Calculated properties

Formula	Space group	System	Functional	Remark	Energy of formation [eV per atom]	experiment
orthorhombic SrSeS	Cmme	(2+2) SL	optB88-vdW	doubtful: it includes the strain energy of another functional's geometry	-1.43	-
monoclinic Ga2AlBP4	Pm	-	PBE	-	-0.32	-
trigonal CsKSn2P2	P3m1	(2+2) SL	r2SCAN	-	-0.43	-
orthorhombic MgSO4	Cmcm	-	TPSS	doubtful: it includes the strain energy of another functional's geometry	-1.92	formation enthalpy = -1284.9 kJ/mol (298 K)
Bi2Se2Te	-	2D form	SevenNet-l3i5+D3(BJ) (machine-learned potential)	-	-0.25	-
tetragonal DyLuPt2Bi2	P-4m2	(1+1) SL	r2SCAN	doubtful: it includes the strain energy of another functional's geometry	-1.12	-
trigonal Be2YNbSi2	P-3m1	-	optB88-vdW	doubtful: it includes the strain energy of another functional's geometry	-0.52	-
RhSi	Pnma	-	SCAN	doubtful: it includes the strain energy of another functional's geometry	-0.90	RhSi (P213): formation enthalpy = -122.17 kJ/mol, or -0.63312 eV/atom
orthorhombic In2PBr	Pmn21	-	PBEsol	-	-0.26	-
tetragonal Cd2SSe	P-4m2	-	PBEsol	-	-0.59	-
rhombohedral PdBrCl	R-3m	(4+4) SL	rev-vdW-DF2	-	-0.37	-
ZrCrCN	P3m1	-	r2SCAN	doubtful: it includes the strain energy of another functional's geometry	-0.49	-
orthorhombic TiWO4	Cmmm	(1+1) SL	PBE+D3(BJ)-ATM	-	-2.43	-
rhombohedral Li4GaBSb2	R-3m	(2+2) SL	PBE	-	0.01	-
trigonal H2Cd2O2BrCl	P3m1	(2+2) SL	PBE	doubtful: it includes the strain energy of another functional's geometry	-1.05	-
NbWSe4	P-6m2	-	PBE+D3(BJ)	-	-0.69	-
rhombohedral PbSiGe2	R3m	-	PBEsol	-	0.24	-
tetragonal Ru2ZnGe	P4/mmm	-	MS2	doubtful: it includes the strain energy of another functional's geometry	-0.17	-
monoclinic NaLiSb2Se4	P21/m	(2+2) SL	PBE	-	-0.62	-
monoclinic Pt2NiPdSi4	Pm	(2+2) SL	PBEsol	doubtful: it includes the strain energy of another functional's geometry	-0.66	-
rhombohedral Mg3Zn3S4Se2	R3	(1+1) SL	PW91	doubtful: it includes the strain energy of another functional's geometry	-1.11	-
CaPbSn2F4I4	P4mm	2 + 2 superlattice	rev-vdW-DF2	-	-1.98	-
tetragonal Al2AsBi	P-4m2	-	revPBE	doubtful: it includes the strain energy of another functional's geometry	-0.15	-
AlInGa2Sb4	P3m1	1 + 1 superlattice	WC	doubtful: it includes the strain energy of another functional's geometry	-0.07	-
orthorhombic SnPbGeSi	Pmm2	(1+1) SL	PBE	doubtful: it includes the strain energy of another functional's geometry	0.24	-
tetragonal TaAsP	P4/mmm	(1+1) SL	WC	doubtful: it includes the strain energy of another functional's geometry	-0.42	-
LiTaNCl	P-6m2	-	PBEsol	-	-0.92	-
monoclinic GaAlSbAs	Cm	(4+4) SL	PBE	doubtful: it includes the strain energy of another functional's geometry	-0.27	-
trigonal In2AlBN4	P3m1	(1+1) SL	PBE	-	-0.10	-
orthorhombic CaZrIr4	Pmma	(2+2) SL	PBE	doubtful: it includes the strain energy of another functional's geometry	-0.54	-
orthorhombic Li2VSe2	Fmm2	-	PBE	doubtful: it includes the strain energy of another functional's geometry	-0.77	-
LiCuClBr	Pm	1 + 1 superlattice	PBE+D3	doubtful: it includes the strain energy of another functional's geometry	-1.28	-